First-principles data

Task: estimate the DFT-r2SCAN result for InRhIrZr in I-4m2.
Answer: density of states N(E) averaged over approximately EF ± 0.4 eV 0.285 states/eV per atom